{"compound": "Ca₂TiSnO₆", "space_group": "P4/mmm", "method": "WC", "remark": "doubtful", "hole mass (harmonic mean over directions) [m_e]": 1.162}